crystal, space group, system, functional, remark, result
V5B2Si T2 phase, -, uniaxial [001] strain of -1%, DFT-r2SCAN, -, mean transverse strain 0.202 %
BePbSSe, "P3m1, No. 156", -, HSE03, -, calculated band gap 0.78 eV
Pb3HfTi2O9, "Pmm2, No. 25", -, RPBE, doubtful: it includes the strain energy of another functional's geometry, formation energy -2.19 eV/atom
ZrTa3Nb4N8, "P3m1, No. 156", -, MS2, -, density of states within about 0.4 eV of the Fermi level 0.224 states/eV per atom